formula	system	functional	remark	⁶⁷Zn C_Q [MHz]	electric field gradient asymmetry parameter
amorphous InGaZnO₄ with a low mass density of 4.75 g cm⁻³	Zn atom (bonded to 4 O at 1.90 to 2.17 Å), quenched, defect-free, sample ID 8	DFT-r2SCAN	such values missed their lab check; a learned potential made the glass	34.3	0.79